DFT-HSE06 gives MnRb2P4O12 (space group #14) a calculated band gap of 5.56 eV. DFT-HSE06 predicts that AgHg2BSe4 (space group I-4) has a calculated band gap of 0.67 eV.